First-principles data

## trigonal bismuth selenide [P31c], +2% biaxial strain in the (10-10) plane
HSE06 results
electron effective mass: 0.26 m_e
experiment: unstrained Bi2Se3 (R-3m): electron mass 0.16 m_e (density-of-states, from transport, extrapolated to band edge)

## BaYCu2Ga2 [P-3m1], -2.4% uniaxial strain along [1-100]
r2SCAN results
density of states within about 0.2 eV of the Fermi level: 0.650 states/eV per atom
energy relative to the unstrained cell: 3.428 meV/atom
uniaxial stress, positive in tension: -1.914 GPa

## tetragonal Ti2InGa [P4/mmm]
r2SCAN results
formation energy: -0.40 eV/atom

## rhombohedral HgMgS2 [R3m]
PET-OMAD-S (machine-learned potential) results
volume: 23.9 Å³/atom

## Pd2Ge [P4/nmm], -2.4% biaxial strain in the (001) plane
r2SCAN results
volume: 15.1 Å³/atom

## trigonal Hg2ZnSeTe2 [P3m1], at 6 GPa
r2SCANh results
calculated smallest direct gap: 0.310 eV

## tetragonal InAl4PSb4 [I-4]
mBJ results
calculated band gap: 1.74 eV

## tetragonal Co5Ga4Al [P4/mmm], +0.75% uniaxial strain along [110]
HSE12s+SOC results
remark: doubtful: the cells may be in different spin or electronic states, so their differences needn't come from the stated change
density of states within about 0.2 eV of the Fermi level: 0.232 states/eV per atom